Simulation summary

Experiment gives NbO2 (I41/a) a formation enthalpy of -796.2 kJ/mol, or -2.751 eV/atom (298 K).
Q: What does r2SCAN give for niobium(IV) oxide (I4/mmm) (remark: doubtful: it includes the strain energy of another functional's geometry)?
A: The enthalpy of formation is -2.67 eV atom⁻¹.